Simulation summary

Formula & System & Theory & Remark & ⁷¹Ga quadrupole coupling constant (C_Q) [MHz] & Quadrupolar asymmetry \\
\hline
amorphous Ga-Zn mixed oxide with a molar Ga-to-Zn ratio of 5:1 & Ga atom (with a share of the trapped electrons; neighbours O at 1.88, 1.94 and 2.08 Å; nearest metal Ga at 2.38 Å; 4.11 Å from the defect) at interstitial H (charge -1; as a hydroxyl; nearest metals Ga at 2.4 Å, Ga at 2.5 Å, Ga at 2.9 Å, Ga at 3.0 Å and Ga at 3.2 Å) & HSE06 on r²SCAN geometries & such values missed their lab check; a learned potential made the glass; metals trap two of the electrons; includes a lasting rearrangement of the glass & -35.3 & 0.49 \\